Computed values

Within r2SCAN, α-F₄OU is found to have a highest phonon frequency ω_max of 930 cm⁻¹, a highest zone-center longitudinal optical phonon frequency of 924 cm⁻¹, a DOS-weighted average phonon frequency ω_av of 270 cm⁻¹, a Debye temperature from the mean phonon frequency of 518 K, a maximum phonon gap of 248 cm⁻¹ and an energy of zero-point lattice vibrations of 50.2 meV/atom. Within r²SCAN+U, hexagonal Ba₃CaFe₂O₉ (P6₃/mmc, No. 194) is found to have a highest phonon frequency ω_max of 755 cm⁻¹, a DOS-weighted average phonon frequency ω_av of 315 cm⁻¹, a Debye temperature from the mean phonon frequency of 604 K, a maximum phonon gap of 53 cm⁻¹, an energy of zero-point lattice vibrations of 58.6 meV/atom and a c_V(298 K) of 0.424 J g⁻¹ K⁻¹. Sr2LuNbO6 (P21/c) was studied in r2SCAN, where its highest phonon frequency ω_max equals 792 cm⁻¹, its DOS-weighted average phonon frequency ω_av equals 298 cm⁻¹, its Debye temperature from the mean phonon frequency equals 573 K, its maximum phonon gap equals 143 cm⁻¹, its energy of zero-point lattice vibrations equals 55.5 meV/atom and its c_V(298 K) equals 0.379 J g⁻¹ K⁻¹. Within r2SCAN, monoclinic CuO₉P₃ (Cc, No. 9) (remark: has imaginary modes; may be too low, without LO-TO splitting) is found to have a highest phonon frequency ω_max of 1288 cm⁻¹. Within r2SCAN, monoclinic Ag₂F₃ (C2/c, No. 15) is found to have a highest phonon frequency ω_max of 480 cm⁻¹, a highest zone-center longitudinal optical phonon frequency of 480 cm⁻¹, a DOS-weighted average phonon frequency ω_av of 178 cm⁻¹, a Debye temperature from the mean phonon frequency of 341 K, a maximum phonon gap of 8 cm⁻¹ and an energy of zero-point lattice vibrations of 33.1 meV/atom. Within r²SCAN+rVV10, Ba2CaTe3 (P-3m1) is found to have a highest phonon frequency ω_max of 200 cm⁻¹, a highest zone-center longitudinal optical phonon frequency of 200 cm⁻¹, a DOS-weighted average phonon frequency ω_av of 95 cm⁻¹, a Debye temperature from the mean phonon frequency of 182 K, a maximum phonon gap of 0 cm⁻¹ and an energy of zero-point lattice vibrations of 17.7 meV/atom. Within r²SCAN+U, orthorhombic CoFeO₁₂Ta₄ (Cmmm, No. 65) is found to have a highest phonon frequency ω_max of 889 cm⁻¹, a DOS-weighted average phonon frequency ω_av of 360 cm⁻¹, a Debye temperature from the mean phonon frequency of 690 K, a maximum phonon gap of 0 cm⁻¹, an energy of zero-point lattice vibrations of 66.9 meV/atom and a c_V(298 K) of 0.332 J g⁻¹ K⁻¹. Within r2SCAN, Ta6Ni16Si7 (Fm-3m) is found to have a highest phonon frequency ω_max of 459 cm⁻¹, a DOS-weighted average phonon frequency ω_av of 233 cm⁻¹, a Debye temperature from the mean phonon frequency of 448 K, a maximum phonon gap of 37 cm⁻¹, an energy of zero-point lattice vibrations of 43.4 meV/atom and a c_V(298 K) of 0.289 J g⁻¹ K⁻¹. orthorhombic B₄Ti₃ (Immm, No. 71) was studied in r2SCAN, where its highest phonon frequency ω_max equals 841 cm⁻¹, its DOS-weighted average phonon frequency ω_av equals 481 cm⁻¹, its Debye temperature from the mean phonon frequency equals 923 K, its maximum phonon gap equals 93 cm⁻¹, its energy of zero-point lattice vibrations equals 89.5 meV/atom and its c_V(298 K) equals 0.607 J g⁻¹ K⁻¹. monoclinic Cl₄Gd₂S (C2/c, No. 15) was studied in r2SCAN, where its highest phonon frequency ω_max equals 319 cm⁻¹, its highest zone-center longitudinal optical phonon frequency equals 319 cm⁻¹, its DOS-weighted average phonon frequency ω_av equals 159 cm⁻¹, its Debye temperature from the mean phonon frequency equals 305 K, its maximum phonon gap equals 14 cm⁻¹ and its energy of zero-point lattice vibrations equals 29.5 meV/atom. Within r2SCAN, orthorhombic AlH₅Sr (Pbcm, No. 57) is found to have a highest phonon frequency ω_max of 1821 cm⁻¹, a highest zone-center longitudinal optical phonon frequency of 1821 cm⁻¹, a DOS-weighted average phonon frequency ω_av of 794 cm⁻¹, a Debye temperature from the mean phonon frequency of 1523 K, a maximum phonon gap of 141 cm⁻¹ and an energy of zero-point lattice vibrations of 147.7 meV/atom. triclinic BrF₃FrSb (P-1, No. 2) was studied in r2SCAN, where its highest phonon frequency ω_max equals 559 cm⁻¹, its highest zone-center longitudinal optical phonon frequency equals 559 cm⁻¹, its DOS-weighted average phonon frequency ω_av equals 175 cm⁻¹, its Debye temperature from the mean phonon frequency equals 335 K, its maximum phonon gap equals 185 cm⁻¹ and its energy of zero-point lattice vibrations equals 32.5 meV/atom. Within r²SCAN+U, monoclinic AlCrF₆In (C2, No. 5) is found to have a highest phonon frequency ω_max of 649 cm⁻¹, a highest zone-center longitudinal optical phonon frequency of 649 cm⁻¹, a DOS-weighted average phonon frequency ω_av of 280 cm⁻¹, a Debye temperature from the mean phonon frequency of 537 K, a maximum phonon gap of 22 cm⁻¹ and an energy of zero-point lattice vibrations of 52.1 meV/atom. Within r²SCAN+U, Ruddlesden-Popper Sr3Fe2O6 (I4/mmm) is found to have a highest phonon frequency ω_max of 689 cm⁻¹, a highest zone-center longitudinal optical phonon frequency of 682 cm⁻¹, a DOS-weighted average phonon frequency ω_av of 289 cm⁻¹, a Debye temperature from the mean phonon frequency of 554 K, a maximum phonon gap of 0 cm⁻¹ and an energy of zero-point lattice vibrations of 53.7 meV/atom. Within r²SCAN+rVV10, Ba2MgSbAs (Cmc21) is found to have a highest phonon frequency ω_max of 269 cm⁻¹, a highest zone-center longitudinal optical phonon frequency of 269 cm⁻¹, a DOS-weighted average phonon frequency ω_av of 118 cm⁻¹, a Debye temperature from the mean phonon frequency of 226 K, a maximum phonon gap of 31 cm⁻¹ and an energy of zero-point lattice vibrations of 21.9 meV/atom. trigonal Ag₂S₆Sc₂Zr (P-31m, No. 162) was studied in r2SCAN, where its highest phonon frequency ω_max equals 376 cm⁻¹, its highest zone-center longitudinal optical phonon frequency equals 372 cm⁻¹, its DOS-weighted average phonon frequency ω_av equals 192 cm⁻¹, its Debye temperature from the mean phonon frequency equals 368 K, its maximum phonon gap equals 10 cm⁻¹ and its energy of zero-point lattice vibrations equals 35.6 meV/atom. β-GaO(OH) (Pmn21) was studied in r2SCAN, where its highest phonon frequency ω_max equals 2968 cm⁻¹, its highest zone-center longitudinal optical phonon frequency equals 2968 cm⁻¹, its DOS-weighted average phonon frequency ω_av equals 721 cm⁻¹, its Debye temperature from the mean phonon frequency equals 1383 K, its maximum phonon gap equals 1406 cm⁻¹ and its energy of zero-point lattice vibrations equals 134.1 meV/atom. Within r2SCAN, zeta-Mn₂N is found to have a highest phonon frequency ω_max of 578 cm⁻¹, a DOS-weighted average phonon frequency ω_av of 278 cm⁻¹, a Debye temperature from the mean phonon frequency of 534 K, a maximum phonon gap of 61 cm⁻¹, an energy of zero-point lattice vibrations of 51.8 meV/atom and a c_V(298 K) of 0.510 J g⁻¹ K⁻¹. tetragonal HoO₄V (I4₁/a, No. 88) was studied in r2SCAN, where its highest phonon frequency ω_max equals 921 cm⁻¹, its highest zone-center longitudinal optical phonon frequency equals 920 cm⁻¹, its DOS-weighted average phonon frequency ω_av equals 388 cm⁻¹, its Debye temperature from the mean phonon frequency equals 743 K, its maximum phonon gap equals 217 cm⁻¹ and its energy of zero-point lattice vibrations equals 72.1 meV/atom. Within r2SCAN, orthorhombic Al₄GeS₇ (Pmn2₁, No. 31) is found to have a highest phonon frequency ω_max of 553 cm⁻¹, a highest zone-center longitudinal optical phonon frequency of 553 cm⁻¹, a DOS-weighted average phonon frequency ω_av of 261 cm⁻¹, a Debye temperature from the mean phonon frequency of 501 K, a maximum phonon gap of 16 cm⁻¹ and an energy of zero-point lattice vibrations of 48.6 meV/atom. Within r²SCAN+rVV10, tetragonal Au₂Se₂Sr (I4₁/amd, No. 141) is found to have a highest phonon frequency ω_max of 257 cm⁻¹ and a highest zone-center longitudinal optical phonon frequency of 257 cm⁻¹. Within r²SCAN+U, orthorhombic AlFeO₄Zn (Imma, No. 74) is found to have a highest phonon frequency ω_max of 725 cm⁻¹, a DOS-weighted average phonon frequency ω_av of 399 cm⁻¹, a Debye temperature from the mean phonon frequency of 766 K, a maximum phonon gap of 0 cm⁻¹, an energy of zero-point lattice vibrations of 74.3 meV/atom and a c_V(298 K) of 0.598 J g⁻¹ K⁻¹. orthorhombic GaLi₃O₅Si (Pna2₁, No. 33) was studied in r2SCAN, where its highest phonon frequency ω_max equals 1080 cm⁻¹, its highest zone-center longitudinal optical phonon frequency equals 1080 cm⁻¹, its DOS-weighted average phonon frequency ω_av equals 456 cm⁻¹, its Debye temperature from the mean phonon frequency equals 874 K, its maximum phonon gap equals 47 cm⁻¹ and its energy of zero-point lattice vibrations equals 84.7 meV/atom. Within r²SCAN+rVV10, HgIn4P4S (R3m) is found to have a highest phonon frequency ω_max of 343 cm⁻¹, a highest zone-center longitudinal optical phonon frequency of 342 cm⁻¹, a DOS-weighted average phonon frequency ω_av of 195 cm⁻¹, a Debye temperature from the mean phonon frequency of 374 K, a maximum phonon gap of 44 cm⁻¹ and an energy of zero-point lattice vibrations of 36.2 meV/atom. triclinic Pr₂(C₂O₄)(HPO₃)₂·4H₂O (P-1, No. 2) was studied in r2SCAN, where its highest phonon frequency ω_max equals 3686 cm⁻¹, its highest zone-center longitudinal optical phonon frequency equals 3686 cm⁻¹, its DOS-weighted average phonon frequency ω_av equals 864 cm⁻¹, its Debye temperature from the mean phonon frequency equals 1658 K, its maximum phonon gap equals 852 cm⁻¹ and its energy of zero-point lattice vibrations equals 160.8 meV/atom. Within r2SCAN, LiNbF6 (R-3) is found to have a highest phonon frequency ω_max of 716 cm⁻¹, a highest zone-center longitudinal optical phonon frequency of 716 cm⁻¹, a DOS-weighted average phonon frequency ω_av of 300 cm⁻¹, a Debye temperature from the mean phonon frequency of 576 K, a maximum phonon gap of 144 cm⁻¹ and an energy of zero-point lattice vibrations of 55.9 meV/atom. trigonal MnO₆SrTe (P312, No. 149) was studied in r²SCAN+U, where its highest phonon frequency ω_max equals 718 cm⁻¹, its DOS-weighted average phonon frequency ω_av equals 394 cm⁻¹, its Debye temperature from the mean phonon frequency equals 757 K, its maximum phonon gap equals 80 cm⁻¹, its energy of zero-point lattice vibrations equals 73.3 meV/atom and its c_V(298 K) equals 0.445 J g⁻¹ K⁻¹. arsenopyrite-type P₂Rh (P2₁/c, No. 14) was studied in r2SCAN, where its highest phonon frequency ω_max equals 489 cm⁻¹, its DOS-weighted average phonon frequency ω_av equals 303 cm⁻¹, its Debye temperature from the mean phonon frequency equals 581 K, its maximum phonon gap equals 18 cm⁻¹, its energy of zero-point lattice vibrations equals 56.3 meV/atom and its c_V(298 K) equals 0.376 J g⁻¹ K⁻¹. triclinic H₄O₆P₂Sr (P-1, No. 2) was studied in r²SCAN+rVV10, where its highest phonon frequency ω_max equals 3301 cm⁻¹, its highest zone-center longitudinal optical phonon frequency equals 3301 cm⁻¹, its DOS-weighted average phonon frequency ω_av equals 791 cm⁻¹, its Debye temperature from the mean phonon frequency equals 1518 K, its maximum phonon gap equals 1187 cm⁻¹ and its energy of zero-point lattice vibrations equals 147.2 meV/atom. BaSm2ZnO5 (Pnma) was studied in r2SCAN, where its highest phonon frequency ω_max equals 597 cm⁻¹, its highest zone-center longitudinal optical phonon frequency equals 588 cm⁻¹, its DOS-weighted average phonon frequency ω_av equals 265 cm⁻¹, its Debye temperature from the mean phonon frequency equals 509 K, its maximum phonon gap equals 0 cm⁻¹ and its energy of zero-point lattice vibrations equals 49.3 meV/atom. Within r2SCAN, tetragonal Fe₂Ge₂U (I4/mmm, No. 139) is found to have a highest phonon frequency ω_max of 285 cm⁻¹, a DOS-weighted average phonon frequency ω_av of 159 cm⁻¹, a Debye temperature from the mean phonon frequency of 305 K, a maximum phonon gap of 0 cm⁻¹, an energy of zero-point lattice vibrations of 29.6 meV/atom and a c_V(298 K) of 0.237 J g⁻¹ K⁻¹. Within r2SCAN, monoclinic Ag₂P₃ (C2/m, No. 12) is found to have a highest phonon frequency ω_max of 474 cm⁻¹.